Calculated properties

[DFT (r2SCAN)] MnP-type iridium monosilicide: spin polarisation of the current, negative for the minority spin = 0.00 %, lowest plasma frequency of any direction = 1.84 eV, highest plasma frequency of any direction = 5.66 eV, resistivity times mean free path = 17.1 10⁻¹⁶ Ω m², resistivity times mean free path, along the best axis = 8.2 10⁻¹⁶ Ω m², resistivity times mean free path, along the worst axis = 67.6 10⁻¹⁶ Ω m²
[hybrid DFT (HSE06)] monoclinic Rb2Ta3Br9 [C2/m, #12]: calculated band gap = 1.83 eV
[the Boltzmann equation for a metal (on r2SCAN's electron-phonon coupling, with PBEsol's spin-orbit correction)] rhombohedral Rh4Sn3As [R3, #146], spin-orbit: if heavy: phonon-limited resistivity at 300 K = 69.23 μΩ cm, phonon-limited resistivity at 300 K along the best direction in r2SCAN, with any correction for spin-orbit coupling = 58.87 μΩ cm, ratio of the highest to the lowest resistivity by direction in r2SCAN, with any correction for spin-orbit coupling = 1.29, mean free path of electrons at 300 K in r2SCAN, with any correction for spin-orbit coupling = 3.6 nm, Drude lifetime of the electrons at 300 K in r2SCAN, with any correction for spin-orbit coupling = 7.8 fs, resistivity at 300 K of a square wire 8 nm wide in r2SCAN, with any correction for spin-orbit coupling = 74.5 μΩ cm
[a calculation of effective masses (r2SCAN on HSE06's structure, without spin-orbit coupling)] diamond-cubic Ge [Fd-3m]: holes' distance to the next band at their edge = 0.00 eV
[DFT (PBEsol)] Y3Zr2N4 [P-3m1], (01-13) surface: work function = 2.63 eV
[hybrid DFT (HSE06)] CuGa3P2Se2 [Cmm2]: calculated least direct gap = 1.31 eV, density = 4.81 g/cm³, energy above competing phases = 44 meV/atom
[the bands' velocities (r2SCAN, with PBEsol's spin-orbit correction)] tetragonal CaPt3Ge [P4mm, #99]: plasma energy in r2SCAN = 4.13 eV
[phonons alone in r2SCAN, at 300 K] orthorhombic Sc2InO [Cmcm, #63]: mean free path of electrons at 300 K in r2SCAN, with any correction for spin-orbit coupling = 6.0 nm, phonon-limited resistivity at 300 K = 45.99 μΩ cm